RuSi (Pm-3m), Pd migration by the interstitial mechanism
functional: r²SCAN
m_Pd, lowest-energy state: 0 Bohr magnetons
defect relaxation volume in the ground state: 28.4 Å^3
closest Pd-Si contact in the lowest-energy structure: 2.57 angstrom
closest Pd-Ru contact in the lowest-energy structure: 2.65 angstrom